{"compound": "Mg3Sc4Al", "space_group": "P4/mmm, no. 123", "method": "DFT-PBEsol", "bulk modulus [GPa]": 57}
{"compound": "ScHfIn4", "space_group": "F-43m, no. 216", "method": "DFT-r2SCAN", "energy of formation [eV/atom]": -0.09}
{"compound": "V3GeN2", "space_group": "P63/mmc, no. 194", "method": "PBEsol+DMFT", "calculated band gap [eV]": 0.00}
{"compound": "ScRh4In3", "space_group": "R-3m, no. 166", "method": "DFT-PBEsol", "volume [Å³/atom]": 16.1}